Computed values

[PET-OMAD-S (machine-learned potential)] Al1 La6 Mg1 in P4/mmm, neutral magnesium monovacancy, 32-atom host supercell, chemical potentials taken from the elemental phases: formation energy = 1.19 eV
[GGA-PBE] spinel CdAl2O4 in Fd-3m, neutral Al vacancy, 28-atom cell, from the pure elements: formation energy = 10.69 eV
[GGA-PBE] Sn3GeSi2N8 in Pm, neutral Ge-on-Si antisite (site 2 of 2), 28-atom cell, from the pure elements: formation energy = 2.03 eV
[GGA-PBE] perovskite Sc₃AlN, neutral aluminum on the nitrogen site, 40-atom host supercell, chemical potentials taken from the elemental phases (remark: doubtful: it includes the strain energy of another functional's geometry): formation energy = 10.27 eV
[GGA-PBEsol] ordered Sn₀.₅Si₀.₅C in P3m1, neutral carbon monovacancy (site 1 of 6), 36-atom host supercell, chemical potentials taken from the elemental phases: formation energy = 1.22 eV
[GGA-PBE] Al3 Fe1 Lu2 in R3̄m, neutral iron monovacancy, 24-atom host supercell, chemical potentials taken from the elemental phases: formation energy = 1.34 eV
[optB88-vdW] Hf3 S1 Se5 in Cm, neutral hafnium monovacancy (next to 1 S and 5 Se), 27-atom host supercell, chemical potentials taken from the elemental phases (remark: doubtful: it includes the strain energy of another functional's geometry): formation energy = 7.00 eV
[GGA-PBE] Ge1 Mg2 O6 Si1 in R3, neutral oxygen self-interstitial, 40-atom host supercell, chemical potentials taken from the elemental phases: formation energy = 2.75 eV
[vdW-DF-C09] Na2 Ni1 O4 Ti1 in P2/m, neutral sodium monovacancy (site 1 of 2), 32-atom host supercell, chemical potentials taken from the elemental phases (remark: doubtful: it includes the strain energy of another functional's geometry): formation energy = 2.37 eV
[LDA] Bi1 Ge1 Sb1 Te4 in R3m, neutral antimony monovacancy, 28-atom host supercell, chemical potentials taken from the elemental phases (remark: doubtful: it includes the strain energy of another functional's geometry): formation energy = 1.96 eV
[GGA-PBEsol] C1 Hf1 N1 Zr1 in R3̄m, neutral hafnium on the zirconium site, 32-atom host supercell, chemical potentials taken from the elemental phases: formation energy = -0.14 eV
[MACE-MPA-0 (machine-learned potential)] triclinic CaGe₂O₅, neutral germanium monovacancy (site 3 of 3), 32-atom host supercell, chemical potentials taken from the elemental phases (remark: doubtful): formation energy = 10.93 eV
[MACE-MPA-0 (machine-learned potential)] Ge2 N2 O1 in Cmc2₁, neutral oxygen self-interstitial, 30-atom host supercell, chemical potentials taken from the elemental phases: formation energy = 0.85 eV
[GGA-PBE] α-Zr, neutral vacancy, 36-atom host supercell, chemical potentials taken from the elemental phases: formation energy = 2.08 eV; vs experiment: Zr (β (bcc), Im-3m): vacancy formation energy 1.75 eV
[GGA-PBEsol] α-quartz SiO₂ in P3₁21, neutral oxygen monovacancy, O-rich environment, 27 atoms per supercell: formation energy = 5.42 eV
[rev-vdW-DF2] Mo1 Nb1 Te4 in P6̄m2, neutral niobium monovacancy, 24-atom host supercell, chemical potentials taken from the elemental phases: formation energy = 2.51 eV